Calculated properties

Calculations on an O atom (bonded to 1 In and 2 Ga at 1.83 to 2.10 Å) (the lower in coupling of 2 such) in low-density amorphous InGaZnO4 (4.75 g/cm³) (non-defective cell, melt-quench realization 6) with HSE06 on r2SCAN geometries (remark: such values missed their lab check; a learned potential made the glass) yield an electric quadrupole coupling constant C_Q of the O-17 nucleus of 4.87 MHz.